DFT results

Q: What does r²SCAN+rVV10 give for a BaTiO3(11-20) (R3m)/Mg2Ge(111) (Fm-3m) stack?
A: The ideal work of separation (W_sep) is 0.99 J/m², the d_min (film–substrate) is 1.93 angstrom and the interface dipole potential step ΔV is 0.32 eV.

Task: estimate the r²SCAN+rVV10 with HSE06 band edges result for TaO2(100) (P42/mnm)/SrMg2As2(0001) (P-3m1) (remark: this method failed a lab check: a barrier's change between two metals on one substrate).
Answer: n-type Schottky barrier height 1.14 eV and p-type Schottky barrier height 0.72 eV

Task: estimate the r²SCAN+rVV10 result for a Ga2AsP(112) (P-4m2) [zincblende (110)]/ZnGeP2(110) (I-42d) heterostructure, lattice match 3 (remark: not checked against measurements).
Answer: band offset VBM(Ga2AsP) − VBM(ZnGeP2) 0.17 eV and band offset CBM(Ga2AsP) − CBM(ZnGeP2) 0.16 eV

Task: estimate the DFT-r2SCAN result for the RhGe–Si(111) interface.
Answer: γ_int -0.14 J/m²

Task: estimate the HSE06 + SOC result for ZnSe/Zn0.3125Cd0.25Mg0.4375S on GaAs(110).
Answer: band offset CBM(Zn0.3125Cd0.25Mg0.4375S) − CBM(ZnSe) 0.004 eV, band offset VBM(ZnSe) − VBM(Zn0.3125Cd0.25Mg0.4375S) 0.988 eV, computed bandgap of ZnSe 2.318 eV and computed bandgap of Zn0.3125Cd0.25Mg0.4375S 3.310 eV

Task: estimate the r²SCAN+rVV10 result for Mg(0001) on Hf-ended SrHfO3(101) (orthorhombic perovskite structure) (remark: this method failed a lab check: a work of adhesion's change between two substrates).
Answer: separation work 0.96 J/m², work of adhesion (capped at twice the metal surface energy) 0.96 J/m² and contact angle 64 deg

Q: What does r²SCAN+rVV10 with HSE06 band edges give for W(110)/monolayer phosphorene (remark: the sheet didn't stay whole; this method failed a lab check: a barrier's change between two contacts, against spectra)?
A: The n-type Schottky barrier height is 0.573 eV and the p-type Schottky barrier height is 0.944 eV.

Q: What does r²SCAN+rVV10 give for W(110) on top of Ru-terminated RuSi(111)?
A: The separation work is 4.62 J/m², the work of adhesion (capped at twice the metal surface energy) is 4.62 J/m², the contact angle is 80 deg and the equilibrium interfacial distance d_0 is 2.06 angstrom.

Task: estimate the r²SCAN+rVV10 result for a CaP(10-10) (P-62m)/BP(110) (F-43m) stack.
Answer: ideal work of separation (W_sep) 1.76 J/m², d_min (film–substrate) 2.05 angstrom and interface dipole potential step ΔV -2.72 eV

Q: What does DFT-r2SCAN give for substitutional Te on the Ge/Si site at the PtSi(110)/Si0.5Ge0.5(111) interface (1.25 x 10^14 cm^-2) (remark: a nearly equal site gives another shift; the reference site may not be converged; a lone dopant may differ; an idealized interface; this method failed its lab check)?
A: The ΔE_seg (Si0.5Ge0.5 bulk → interface) is -1.85 eV, the ΔE_seg (PtSi bulk → interface) is -2.45 eV and the partitioning energy (bulk PtSi minus bulk Si0.5Ge0.5) is 0.60 eV.

Q: What does r²SCAN+rVV10 with HSE06 band edges give for R-3m RbLuSe2(10-14) on P-62m SrAs(10-10)?
A: The band offset VBM(RbLuSe2) − VBM(SrAs) is -1.43 eV and the band offset CBM(RbLuSe2) − CBM(SrAs) is 0.65 eV.

Task: estimate the r²SCAN+rVV10 result for a NiS(11-20) (R3m)/Te(10-10) (P3121) stack (remark: this method failed a lab check: work of separation).
Answer: ideal work of separation (W_sep) 0.46 J/m²

Q: What does r²SCAN+rVV10 give for a BaCu2S2(100) (Pnma)/MgGeP2(110) (I-42d) stack?
A: The ideal work of separation (W_sep) is 1.42 J/m², the d_min (film–substrate) is 2.21 angstrom and the interface dipole potential step ΔV is 0.23 eV.

Q: What does r²SCAN+rVV10 with HSE06 band edges give for an In2Ge2O7(111) (C2/m)/CdCN2(11-20) (R-3m) heterostructure?
A: The band offset VBM(In2Ge2O7) − VBM(CdCN2) is -2.09 eV and the band offset CBM(In2Ge2O7) − CBM(CdCN2) is -1.81 eV.

Task: estimate the r²SCAN+rVV10 with HSE06 band edges result for Ti3AlC(100) (Pm-3m)/ZnGa2O4(100) (Fd-3m) (remark: this method failed a lab check: a barrier's change between two metals on one substrate).
Answer: n-type Schottky barrier height -0.04 eV and p-type Schottky barrier height 4.45 eV

Task: estimate the r²SCAN+rVV10 with HSE06 band edges result for an InF3(01-12) (R-3c)/CoCr2O4(111) (Fd-3m) heterostructure.
Answer: band offset VBM(InF3) − VBM(CoCr2O4) -4.09 eV and band offset CBM(InF3) − CBM(CoCr2O4) -1.50 eV

Q: What does r²SCAN+rVV10 with HSE06 band edges give for a HfS3(001) (P21/m)/K2SnCl6(110) (Fm-3m) heterostructure?
A: The band offset VBM(HfS3) − VBM(K2SnCl6) is 1.81 eV and the band offset CBM(HfS3) − CBM(K2SnCl6) is 0.06 eV.

Q: What does r²SCAN+rVV10 give for a Ti3SiC2(10-12) (P63/mmc)/Al(100) (Fm-3m) stack?
A: The ideal work of separation (W_sep) is 2.68 J/m², the d_min (film–substrate) is 1.98 angstrom and the ΔΦ (Ti3SiC2 relative to Al) is 0.27 eV.

Task: estimate the DFT-r2SCAN result for lead substituted for germanium or silicon at the interface of Si0.75Ge0.25 grown on Si(110) (1.19 x 10^14 cm^-2) (remark: the alloy is an ordered stand-in).
Answer: energy at the Ge site in bulk Si0.75Ge0.25 relative to the main interface site 0.06 eV and energy at the Si site in bulk Si0.75Ge0.25 relative to the main interface site 0.03 eV

Task: estimate the r²SCAN+rVV10 with HSE06 band edges result for F-43m ZnSe(110) on P63/m Si3N4(10-10).
Answer: band offset VBM(ZnSe) − VBM(Si3N4) 0.85 eV and band offset CBM(ZnSe) − CBM(Si3N4) -2.60 eV

Q: What does r²SCAN with HSE06 band edges give for the Rh2Sn–SiGe(110) interface (remark: this method failed its lab check)?
A: The n-type Schottky barrier height is 0.57 eV and the p-type Schottky barrier height is 0.47 eV.

Q: What does dielectric-dependent PBE0 give for amorphous Sr0.5Ta0.5O1.07N0.46 on top of 4H-SiC (remark: a learned potential made the glass)?
A: The computed insulator band gap is 4.682 eV.

Q: What does r²SCAN+rVV10 give for a TiAl(101) (P4/mmm)/OsSb2(010) (Pnnm) stack (remark: this method failed a lab check: work of separation)?
A: The ideal work of separation (W_sep) is 2.37 J/m².

Q: What does DFT-r2SCAN give for Al3Pt on amorphous ZrO2 (remark: a learned potential made the glass; this method failed a lab check: effective work function on HfO₂)?
A: The effective work function of the metal on the dielectric is 3.648 eV.

Q: What does DFT-r2SCAN give for the VP4–SiGe(001) interface?
A: The γ_int is 1.01 J/m².

Task: estimate the r²SCAN+rVV10 with HSE06 band edges result for P63/mcm Zr5Si3(10-10) on F-43m ZnS(110) (remark: this method failed a lab check: a barrier's change between two metals on one substrate).
Answer: n-type Schottky barrier height 1.03 eV and p-type Schottky barrier height 2.37 eV

Task: estimate the r²SCAN with HSE06's opening result for an a-SiO2/largely crystalline HfO2 stack with a dipole layer of 50% Be/50% In oxide (remark: a learned potential made the glass).
Answer: computed band gap of the slab 4.292 eV

Q: What does DFT-r2SCAN give for amorphous PrO0.91N0.39 on top of Si (remark: a learned potential made the glass; this method failed its lab check)?
A: The insulator mass density ρ is 6.056 g/cm³ and the high-frequency dielectric constant of the insulator is 5.575.

Task: estimate the r²SCAN+rVV10 result for Pmn21 Cu2HgSiSe4(110) on P21/m V2O5(001).
Answer: ideal work of separation (W_sep) 0.30 J/m², d_min (film–substrate) 2.64 angstrom and interface dipole potential step ΔV -2.41 eV

Q: What does a dielectric-dependent hybrid + SOC give for BaZr0.75Sn0.25O3/BaSnO3 on BaSnO3(001)?
A: The band offset VBM(BaZr0.75Sn0.25O3) − VBM(BaSnO3) is 0.049 eV, the computed bandgap of BaZr0.75Sn0.25O3 is 5.684 eV and the computed bandgap of BaSnO3 is 3.031 eV.

Q: What does r²SCAN+rVV10 give for an YSb(100) (Fm-3m)/LiZnN(100) (F-43m) stack (remark: this method failed a lab check: work of separation)?
A: The ideal work of separation (W_sep) is 1.05 J/m².

Q: What does r²SCAN+rVV10 give for a V2GaC(0001) (P63/mmc)/Ba2ZrO4(001) (I4/mmm) stack?
A: The d_min (film–substrate) is 2.05 angstrom and the interface dipole potential step ΔV is 4.58 eV.